Simulation summary

| Formula | Symmetry | Theory | Remark | Seebeck coefficient at zero doping and T = 600 K [μV K⁻¹] | Seebeck coefficient at zero doping and T = 900 K [μV K⁻¹] |
|---|---|---|---|---|---|
| Ba2GeSe2Te2 | P21/m | r2SCAN with spin–orbit coupling | The undoped crystal's own electrons and holes change the coefficient by 10 μV/K or more up to 10¹⁸ per cm³ at 900 K, and the second set's often at heavier doping and lower temperature too. Those values hang on the gap, and on giving electrons and holes the same relaxation time. r2SCAN usually makes a gap too narrow. HSE06 gives these bands a gap of 1.42 eV | -23 | -66 |